With r2SCAN meta-GGA, we obtain for V_Ga + H near the Al$_2$O$_3$/GaN(0001) interface (Ga-face GaN(0001)/Al$_2$O$_3$, interface no. 1, 0.8 Å on the GaN side) (remark: one site in one model; the defect moves or rebonds away from this site; includes a wider rearrangement of the stack; not checked against measurements) a H dissociation energy to an interstitial site 5.1 Å into GaN, E$_F$ at E$_V$ of GaN (positive if bound) of 1.61 eV.